{"compound": "monoclinic AsBe₂CaP", "space_group": "C2/m", "method": "r2SCAN", "remark": "doubtful: it includes the strain energy of another functional's geometry", "enthalpy of mixing ΔH_mix from the P3̄m1 end members CaBe₂P₂ and CaBe₂As₂ [meV atom⁻¹]": 3.823}